First-principles data

When aqueous [Sn(C6H5O2)(H2O)2]⁺ (distorted seesaw, singlet, ligand bound by 1 phenolic O and 1 phenolic OH, protonated at coordinated phenolic O; ligand, in any protonation state: catecholate) is calculated with B3LYP-D4/C-PCM with no outer waters, the O-H bond length of the most positive H is 0.973 Å, the zero-point energy is 382.2 kJ/mol and the coordination number of Sn is 4.
We ran r2SCAN meta-GGA on an In atom (bonded to 6 O; 3.85 Å from the defect) (the lower in shift of 2 such) at an O vacancy holding two H (charge 0; as two H on metals; the missing O was bonded to 3 In; nearest metals In at 1.9 Å, In at 2.1 Å, In at 2.3 Å, In at 3.1 Å and Ga at 3.4 Å) in amorphous In-Ga-Zn oxide (In:Ga:Zn = 2:1:1) (remark: not checked against measurements; a learned potential made the glass; with the core hole its sign may differ) and found that its initial-state In 1s binding-energy shift (relative to its element's mean in the defect-free film) is -0.39 eV and its initial-state In 1s binding-energy shift (relative to the same atom without the defect) is -0.02 eV.